Calculated properties

1. ZrCl4 (P21212): the RPA on two polymorphs (on r2SCAN's orbitals) energy above the other polymorph in the random phase approximation 43 meV/atom